Simulation summary

With LAK on r2SCAN geometries, we obtain for a Ga atom (bonded to 4 O at 1.80 to 1.92 Å) in low-density non-crystalline InGaZnO4 (mass density 5.24 g/cm³) (defect-free, melt-quenched sample 6) (remark: such values missed their lab check; a learned potential made the glass) a ⁷¹Ga quadrupole coupling constant (C_Q) of 27.0 MHz.